DFT results

PBE predicts that potassium copper arsenide (K₂CuAs) in #63 (at 4.5 GPa) has a lowest zone-centre optic mode frequency (negative when imaginary) of 83.46 cm-1.
PBE gives sodium nickel titanium oxide (Na₂NiTiO₄) in #10 (+1.5% biaxial strain in the (100) plane, other dimensions held) (remark: doubtful) a directional harmonic mean hole mass ⟨1/m_h*⟩⁻¹ of 1.340 m0.
r²SCAN gives GeSi4C4Sn in P3m1 (-1% biaxial strain in the (10-10) plane) a N(E) within ~0.2 eV of E_F of 0.083 states/eV per atom, an energy relative to the unstrained structure of 3.231 meV per atom and an average in-plane stress (σ_xx + σ_yy)/2 (tensile > 0) of -3.814 GPa.
r²SCAN+rVV10 predicts that HfZr in Cmmm (at 4.5 GPa) has a volume per atom of 21 Å^3/atom.
PBEsol predicts that GeNb₃C₃Sn in #6 has a mean distance between the Nb site and its first-shell neighbors of 2.060 angstrom.
GFN1-xTB (tight binding) gives indium gallium aluminum arsenide (In₄GaAlAs₆) in #156 a volume per atom of 26 Å^3/atom.
rev-vdW-DF2 gives ordered W₀.₂₅Mo₀.₇₅Te₂ in #44 (+1% biaxial strain in the (010) plane) a distance from molybdenum to the furthest atom in its first coordination sphere of 2.741 angstrom and an ε_zz (z normal to the (010) plane) of -0.520 %.
HSE06@PBE predicts that lead gallium niobium oxide (Pb₂GaNbO₆) in #123 has a calculated electronic band gap of 2.7 eV.